[r²SCAN+rVV10] LiF (lithium fluoride) (Immm, No. 71): density = 2.29 g/cm³, energy above competing phases = 61 meV/atom, cohesive energy = 4.39 eV/atom [observed: LiF (Fm-3m): density = 2.6 g/cm³ (single crystal, 293 K), cohesive energy = 850 kJ/mol]
[r²SCAN] LuTiGe (I4/mmm, No. 139), spin-unpolarized: formation energy = -0.72 eV per atom
[r²SCAN] SrOsNbO6 (P312): density = 6.04 g/cm³, energy above competing phases = 60 meV/atom, cohesive energy = 6.06 eV/atom
[r²SCAN] PrMnCo4 (P6_3/mmc, No. 194): density = 7.98 g/cm³, states at Fermi level = 0.54 per eV per atom
[r²SCAN] LiMg (R-3m, No. 166): theoretical band gap = 0.00 eV
[HSE] Tl2Cd3Se4 (Pmc21): theoretical band gap = 1.46 eV
[r²SCAN] Ag3Al (Pm-3m), (111) surface: work function = 4.63 eV
[DD-r²SCANH with spin-orbit coupling] CsP3O8 (P1): theoretical band gap = 9.72 eV
[HSE] Tl2O (dithallium oxide) (R-3m, No. 166): theoretical band gap = 0.91 eV
[r²SCAN+U] Co9O10 (C2): largest atomic moment = 2.71 μB, magnetisation = 0.05 T, lead of parallel spins over the best other order = -108 meV per magnetic atom
[GGA-PBE] Ir9Cu (R-3m, No. 166): density = 20.82 g/cm³, energy above competing phases = 18 meV/atom, cohesive energy = 6.94 eV/atom, states at Fermi level = 0.90 per eV per atom
[r²SCAN] SrCu4Sn2 (I4/mcm): volume = 18.5 Å³ per atom